Calculated properties

Ga6Te3SeS2, free-standing 2D crystal by DFT-PBEsol -> unit cell dimension a 6.676 Å, separation of the outermost nuclei along the surface normal 4.925 Å